Simulation summary

NiBa4SbO8 [Cmmm, no. 65], neutral vacant oxygen site (VO) (next to 1 Sb), 28 atoms per supercell by SOGGA11 => total spin moment m_s of the cell 2 Bohr magnetons, maximum spin magnetic moment on a single atom 0.899 Bohr magnetons
Rb2NaHgF6 [Fm-3m], Ag substituting for Hg, 1 in 4 by r²SCAN => energy of substitution 0.09 eV
Sc4ZrN4 [I4/m], (100) surface, 10.7 Å film by r²SCAN => near-Fermi-level density of states (DOS, window half-width ≈ 0.2 eV) 0.368 states/eV per atom
InBSb2 [P3m1, no. 156], (11-20) surface plane, film thickness 4.0 Å by r2SCAN+D3(BJ) => ionization energy 5.12 eV
GaTi5Si2 [I4/mcm, no. 140], neutral vacant titanium site (VTi) (14-fold site), 32 atoms per supercell by r2SCAN+D3(BJ)-ATM => near-Fermi-level density of states (DOS, window half-width ≈ 0.4 eV) 0.972 states/eV per atom
ZnCuCr4Se8 [F-43m] by GGA-PBEsol => formation energy per atom -0.50 eV per atom
PtLaBN [P4/nmm, no. 129], (100) surface plane, film thickness 9.5 Å by LDA (remark: doubtful: it includes the strain energy of another functional's geometry) => surface energy σ 1.94 J/m2
chalcopyrite AgAlSe2 [I-42d], Lu substituting for Ag, 1 in 8 by rev-vdW-DF2 => calculated width of the largest electronic gap close to E_F 1.022 eV, calculated energy of the lowest unoccupied state relative to the highest occupied state 0.000 eV; vs expt.: undoped AgAlSe2 (chalcopyrite, I-42d): band gap 2.55 eV
BaLaTi2O5 [P4/mmm], neutral Ti-on-La antisite, 36-atom cell by GGA-PBEsol => near-Fermi-level density of states (DOS, window half-width ≈ 0.4 eV) 0.406 states/eV per atom
barium nitride hydride [R3m, no. 160], neutral hydrogen self-interstitial (H_i), supercell size: 28 atoms, reference: pure elements by MACE-MPA-0 (machine-learned potential) => energy of formation -0.56 eV
Sc4PS4 [I4/m, no. 87], neutral vacant sulfur site (VS), 36 atoms per supercell by r²SCAN => near-Fermi-level density of states (DOS, window half-width ≈ 0.4 eV) 0.339 states/eV per atom
InMo5V6 [Immm, no. 71] by r²SCAN => average volume per atom 14.7 A^3/atom
CdGeTeO6 [P312, no. 149] by MACE-MPA-0 (machine-learned potential) => incompressibility 116 GPa
Cu2AgCo3 [P3m1, no. 156], (11-20) surface plane, film thickness 7.7 Å by optB88-vdW (remark: doubtful: it includes the strain energy of another functional's geometry) => surface energy σ 1.91 J/m2
SrCaNi4Sn2 [P-6m2], neutral Ca vacancy, 32-atom cell, from the pure elements by HSE (remark: doubtful: it includes the strain energy of another functional's geometry) => energy of formation 3.26 eV
Fe3Co2Ni [P3m1], (11-20) surface, 6.1 Å film by r²SCAN (remark: not the ground state) => work function Φ 4.03 eV
RhInF6 [R-3, no. 148], iridium on the rhodium site (IrRh), 1/4 substitution by HSE => calculated width of the largest electronic gap close to E_F 3.070 eV, calculated energy of the lowest unoccupied state relative to the highest occupied state 3.070 eV
Pd2BaP4 [I4/mmm, no. 139] by GGA-PBEsol => near-Fermi-level density of states (DOS, window half-width ≈ 0.4 eV) 0.293 states/eV per atom
HfTi2Al2, (100) film, about 7 Å thick (on the ordered crystal's own axes), with Ga for the outermost Al by HSE => calculated bandgap energy 0.00 eV
CaZrO3 [Cmcm], (010) surface, 10.3 Å film by HSE => surface energy σ 1.59 J/m2
ordered In0.5Ga0.375Al0.125Se [P-42m, no. 111], neutral aluminum-on-indium antisite (AlIn), 32 atoms per supercell by MS-PBEl => near-Fermi-level density of states (DOS, window half-width ≈ 0.4 eV) 0.126 states/eV per atom
SnMgNa2Se4 [I-4, no. 82] by HSE => calculated direct band gap 2.675 eV
Mo3Ta [C2/m, no. 12], (100) surface plane, film thickness 6.3 Å by HSE (remark: doubtful: it includes the strain energy of another functional's geometry) => surface energy σ 3.70 J/m2
Ga3Al4P6As [R3m], neutral Al vacancy (site 4 of 4), 42-atom cell by HSEsol => calculated width of the largest electronic gap close to E_F 0.838 eV, calculated energy of the lowest unoccupied state relative to the highest occupied state 0.000 eV, total spin moment m_s of the cell 2.998 Bohr magnetons, maximum spin magnetic moment on a single atom 0.313 Bohr magnetons